At the GGA-PBEsol level, an Al_Ti center in pyrochlore lanthanum dititanate [Fd3̄m, #227] (1 in every 8 substituted) shows a substitution energy of 3.3 eV.
At the rSCAN level, a (001)-oriented orthorhombic calcium dichloride surface [Pnnm, #58] (t_film = 10.3 Å) shows an ionization energy of 7.1 eV.
According to GGA-PBEsol, a Cu_Fe center (4-fold site) in tetragonal triiron tetraoxide [I4₁/amd, #141] (1 in every 12 substituted) has a substitution energy of 2.0 eV.
According to GGA-PBEsol, a (001)-oriented fcc iridium surface (t_film = 21.1 Å) has a density of states within about 0.2 eV of the Fermi level of 0.977 states/eV per atom.
At the revPBE level, a (010)-oriented orthorhombic NbW₂Mo surface [Cmm2, #35] (t_film = 6.7 Å) (remark: doubtful: it includes the strain energy of another functional's geometry) shows a surface energy of 2.9 J/m².
According to GGA-PBE, a (001)-oriented monoclinic GaAl₂ surface [C2/m, #12] (t_film = 9.4 Å) has a computed band gap of 0.0 eV.
At the MACE-MPA-0 (machine-learned potential) level, a (112̄0)-oriented rhombohedral CdZnSSe surface [R3m, #160] (t_film = 6.1 Å) shows a surface energy of 0.3 J/m².
According to r2SCAN+D3(BJ), a 2D sheet of hexagonal In₂TeSe [P6₃mc, #186] (layer count 1) has a computed smallest direct gap of 1.584 eV.
According to GGA-PBEsol, trigonal Cd₂HgZnS₄ [P3m1, #156] has a computed widest gap near the Fermi level of 0.619 eV and a computed gap between filled and empty levels of 0.619 eV.
At the GGA-PBEsol level, the (100) surface of Pb4Se3Te [C2/m] (14.3 Å film) shows a mean distance to the nearest neighbour of 2.897 Å, a distance between the film's outermost nuclei of 14.10 Å and a shortest distance between two atoms of 2.757 Å.
According to GGA-PBEsol, tetragonal In₃As₂Sb [I4̄m2, #119] has a lattice constant a of 4.418 Å and a lattice constant c of 18.64 Å.
According to GGA-PBE, a La_Y center in M'-yttrium orthotantalate [P2/c, #13] (1 in every 4 substituted) (remark: doubtful: it includes the strain energy of another functional's geometry) has a substitution energy of 0.5 eV.